DFT results

When ScLaO$_{2}$Te (space group I4mm) is calculated with r²SCAN, the hole effective mass m$_{h}$* harmonically averaged over directions is 0.515 mₑ.